| Compound | Space group | Case | Functional | Remark | Result |
|---|---|---|---|---|---|
| hexagonal Y₃Rh₃In₂ | P6₃/mcm | - | OFR2 | - | density of states N(E) averaged over approximately EF ± 0.4 eV 0.647 states/eV per atom |
| orthorhombic Y₄FeGe₈ | Pmm2 | Si on the Ge site (site 1 of 8), 1 in 16 | PET-OMat-S (machine-learned potential) | - | ΔE_sub 0.3 eV |
| orthorhombic Cs₃AgF₄ | Immm | - | PBEsol | - | lowest ω_opt(Γ) (< 0 if imaginary) 36.41 1/cm |
| In2AlP3 | P3m1 | Se substituting for P (site 2 of 6), 4.17% Se | r2SCAN+D3(BJ) | - | computed largest Eg near the Fermi energy 1.252 eV; computed HOMO-LUMO gap 0.000 eV |
| monoclinic InGa₂TeSe₂ | Cm | isolated sheet, 2 layers | PBEsol+D3(BJ) | doubtful | electron affinity 4.1 eV |
| rhombohedral NaGeP | R3m | neutral Na interstitial, 48-atom cell | HSE06 | - | computed largest Eg near the Fermi energy 1.127 eV; computed HOMO-LUMO gap 0.000 eV |
| monoclinic Sr₃PtPd₈ | C2/m | neutral Sr interstitial, 36-atom cell, from the pure elements | MACE-MPA-0 (machine-learned potential) | - | formation energy 2.0 eV |
| triclinic HfZr₄N(110) | P-1 | 11.1 Å film | HSE03 | doubtful: it includes the strain energy of another functional's geometry | surface energy 1.9 J m⁻² |
| monoclinic Si₆CSn₅ | C2 | - | SevenNet-0 (machine-learned potential) | - | average volume per atom 24 Å³ per atom |
| monoclinic CaMg₅Sn₆(010) | C2/m | 7.2 Å film | r2SCAN | - | average nearest-neighbor distance 3.116 Å; separation of the film's two opposite outermost atomic planes 4.935 Å; smallest interatomic separation 3.086 Å |
| cubic HfRu₂Ge | Fm-3m | Pb on the Ge site, 1 in 8 | r2SCAN+rVV10 | - | ΔE_sub 1.7 eV |
| 2H-MoS2 | P63/mmc | Pd substituting for Mo, 1 in 18 | B3LYP | doubtful | computed largest Eg near the Fermi energy 0.528 eV; computed HOMO-LUMO gap 0.528 eV |
| Co4CuAl5 | P4/mmm | Sn substituting for Al (site 1 of 3), 10% Sn | r2SCAN | - | density of states N(E) averaged over approximately EF ± 0.4 eV 0.454 states/eV per atom |
| rhombohedral V₂Mn₃CoSi₂ | R3m | Pt on the Co site, 1 in 4 | PBEsol | - | ΔE_sub 0.5 eV |
| monoclinic Hf₂PdSi₂ | C2/m | Al on the Si site (next to 5 Hf, 3 Pd and 1 Si), 1 in 12 | r2SCAN | - | density of states N(E) averaged over approximately EF ± 0.4 eV 0.396 states/eV per atom |
| cotunnite-type MnF₂(001) | Pnma | 3.4 Å film | HSEsol | not the ground state | E_vac − E_VBM 7.5 eV |
| tetragonal MnIrPtGa | I-4m2 | neutral Pt-on-Ga antisite, 32-atom cell, from the pure elements | MACE-MPA-0 (machine-learned potential) | - | formation energy 1.1 eV |
| orthorhombic Nb₄Pd₈TlInGa₂ | Fmmm | - | PET-MAD-S 1.6 (machine-learned potential) | - | G_VRH 42.04 GPa; Young's modulus E in the Hill approximation 114.2 GPa; Γ-point frequency of the computational cell's topmost phonon branch 235.0 1/cm; formation energy referenced to the Pmmm phases of Nb₂Pd₄InGa and Nb₂Pd₄TlGa 3.715 meV atom⁻¹; Poisson's ratio (Voigt–Reuss–Hill average) 0.358; vL (polycrystal) 4.222 km/s |
| hexagonal UPdSn(10-10) | P6₃/mmc | 12.8 Å film | PBEsol | - | surface energy 1.4 J m⁻² |
| Sr5Sn3 | Fmmm | neutral Sn interstitial, 32-atom cell | r2SCANh | doubtful | computed largest Eg near the Fermi energy 0.233 eV; computed HOMO-LUMO gap 0.233 eV |
| monoclinic Co₂PtNi₈(100) | C2/m | 6.1 Å film | HSE06 | doubtful: the cells may be in different spin or electronic states, so their differences needn't come from the stated change | density of states N(E) averaged over approximately EF ± 0.2 eV 0.209 states/eV per atom; electron spin polarization in an energy window around EF -22.18 %; largest atomic spin magnetic moment 2.103 μ_B |
| TaMoS3Se | Cm | sheet, 3 layers | r2SCAN | doubtful | work function 5.9 eV |
| tetragonal NbZnGa(100) | P4/nmm | 7.3 Å film | PET-OMAD-S (machine-learned potential) | - | surface energy 1.9 J m⁻² |
| Cd4FeOSe4 | I-4 | (100) surface, 13.6 Å film | HSE06 | doubtful | electron affinity 5.2 eV |
| orthorhombic Rb₂PdF₂Cl₂ | Pmm2 | neutral Cl interstitial, 28-atom cell, from the pure elements | LDA | doubtful: it includes the strain energy of another functional's geometry | formation energy 0.0 eV |
| hexagonal BaNi₂Ge | P6₃/mmc | As on the Ge site, 1 in 8 | r2SCAN | - | lattice parameter a 4.130 Å; unit-cell parameter c 11.08 Å; average nearest-neighbor distance at the 6-coordinate dopant site 2.412 Å; change in average atomic volume -0.222 % |
| monoclinic PdNi₃N | C2/m | neutral vacancy on the Ni sublattice (site 1 of 3), 30-atom cell, from the pure elements | r2SCAN | - | formation energy 0.7 eV |
| trigonal KNaCu₂Te₂ | P-3m1 | Bi on the Te site, 1 in 8 | r2SCAN | - | lattice parameter a 4.411 Å; unit-cell parameter c 9.443 Å; average nearest-neighbor distance at the 3-coordinate dopant site 2.577 Å; change in average atomic volume 1.488 % |
| monoclinic Ag₂HgGeSeTe₃(010) | Cm | 4.4 Å film | vdW-DF2 | - | E_vac − E_VBM 5.7 eV |
| tetragonal K₂NiF₄(001) | I4/mmm | 6.5 Å film | LDA+U+SOC | not the ground state | computed band gap Eg 4.0 eV |
| cubic PdAgTl₂Cl₆ | Fm-3m | Sn on the Tl site, 1 in 8 | HSE06 | - | density of states N(E) averaged over approximately EF ± 0.4 eV 0.236 states/eV per atom |
| monoclinic Li₃Nb₂VCo₃Al₃ | Cc | - | HSE06 | - | formation energy per atom -0.1 eV atom⁻¹ |